Computed values

[DFT-r2SCAN] Nb3Te4 (space group P63/m): formation energy = -0.56 eV atom⁻¹
[SevenNet-l3i5+D3(BJ) (machine-learned potential)] Ag1 Al1 Ga4 Te8 (space group P-42m): polycrystalline shear modulus in the Voigt-Reuss-Hill approximation = 18.20 GPa, Young's modulus E in the Hill approximation = 46.70 GPa, elastic stiffness constant C11 = 52.65 GPa, elastic stiffness constant C12 = 30.54 GPa, elastic stiffness constant C13 = 27.40 GPa, elastic stiffness constant C33 = 47.35 GPa